Computed values

1. Sc6Ge2PTe3 (010) surface (space group C2/m), 17.7 Å thick film: hybrid DFT (HSE06) density of states N(E) averaged over approximately EF ± 0.2 eV 0.259 states/eV per atom
2. YCuSi (space group P-6m2): DFT-PBEsol (remark: doubtful: it relaxed to a cell whose proportions differ from the given one's by over 8%) density of states N(E) averaged over approximately EF ± 0.2 eV 0.587 states/eV per atom, mean carrier speed at the Fermi energy 4.846 10⁵ m/s